With r2SCAN+rVV10 with HSE06 band edges, we obtain for the TiAl3(001) [I4/mmm]/MgSiAs2(101) [I-42d] contact (remark: this method failed a lab check: a barrier's change between two metals on one substrate) an electron barrier of 0.792 eV and a hole barrier of 0.965 eV.

With HSE06 with r2SCAN's spin-orbit shift, we obtain for 1L-ZrS2/1L-MoTeSe a calculated lower sheet's gap of 1.59 eV and a calculated upper sheet's gap of 1.98 eV.

With HSE06 + spin-orbit coupling, we obtain for the Ga0.9375In0.0625As–Al0.625Ga0.375As0.9375Sb0.0625 heterointerface, (110) orientation, at the in-plane lattice constant of AlAs0.9375P0.0625 an electron barrier from the first layer into the second of 0.320 eV, a hole barrier from the first layer into the second of 0.241 eV, a calculated first layer's gap of 1.20 eV and a calculated second layer's gap of 1.76 eV.

Calculations on P63/mmc Er(10-10) on P63mc AlN(11-20), fit 4 with r2SCAN+rVV10 (remark: this method failed a lab check: work of separation) yield a work of separation of 2.36 J/m².